Computed values

Within LDA (VWN), AuNa3O [Pm-3m] is found to have an electron effective mass of 0.23 m_0. ordered Mg0.5Cd0.5Al2O4 [F-43m] was studied in GGA-PBE, where its electron effective mass equals 0.33 m_0. BeSe [P42/mnm] was studied in GLLB-SC, where its electron effective mass equals 0.47 m_0. Within PW91, CaSO4 [Pmn21] is found to have an electron effective mass of 0.53 m_0. ordered Cs0.5Rb0.5Cl0.5I0.5 [P4mm] was studied in DFT-LDA, where its electron effective mass equals 0.37 m_0. TiGeO4 [F-43m] was studied in GGA-PBEsol, where its electron effective mass equals 4.15 m_0. InGa5N6 [R3] was studied in mBJ, where its electron effective mass equals 0.22 m_0. Within rev-vdW-DF2, Ge2SbGaS5 [P3m1] (remark: doubtful: the gap is so narrow that the bands may be inverted) is found to have an electron effective mass of 0.27 m_0. ordered Ge0.5Si0.5O2 [C2] was studied in optB88-vdW, where its electron effective mass equals 1.50 m_0. Within GGA-PBE, BiSbS3 [Cc] is found to have an electron effective mass of 0.58 m_0. Within AM05, ordered CuGa0.5Al0.5O2 [P-3m1] is found to have an electron effective mass of 0.51 m_0. La2ZnTiO6 [Fm-3m] was studied in vdW-DF-C09, where its electron effective mass equals 0.60 m_0. Within PBE+D3(BJ), ordered ZrS1.5Se0.5 [P3m1] is found to have an electron effective mass of 0.55 m_0. Within r2SCAN+SOC, AlSb [F-43m] (+3% biaxial strain in (111), no Poisson relaxation) is found to have an electron effective mass of 0.17 m_0. Experimentally, unstrained AlSb (zincblende, F-43m) has an electron mass of 0.4 m_e. Ag4NaBr5 [C2/m] (ε_biax = +0.8% in the (001) plane) was studied in GFN1-xTB (tight binding), where its electron effective mass equals 0.52 m_0. A two-dimensional crystal of ordered InGa0.5Al0.5Se3 (+3% equibiaxial in-plane strain) was studied in GGA-PBEsol, where its electron effective mass equals 0.33 m_0. TiWO5 [Cc] was studied in PBE+U, where its electron effective mass equals 1.32 m_0. SiMoN2Br4 [Amm2] was studied in rev-vdW-DF2, where its electron effective mass equals 1.09 m_0. Within DFT-LDA, ordered Ga0.125Al0.875P [Pm] (uniaxial strain ε = -1% along [010]) is found to have an electron effective mass of 0.32 m_0. TiSc2SrO6 [P4/mmm] was studied in r²SCAN (remark: doubtful), where its electron effective mass equals 1.27 m_0. Within rev-vdW-DF2, h-BN [P63/mmc] (-1% uniaxial strain along [11-20]) is found to have an electron effective mass of 0.53 m_0. LiH2OCl [Cmcm] (with the lattice vectors of LiH2OBr) was studied in PBEsol+D3, where its electron effective mass equals 0.47 m_0. ZrO2 [Pnma] was studied in GGA-PBE (remark: doubtful), where its electron effective mass equals 1.81 m_0. Sc4YLa3O12 [Im-3m] was studied in GGA-PBEsol, where its electron effective mass equals 0.61 m_0.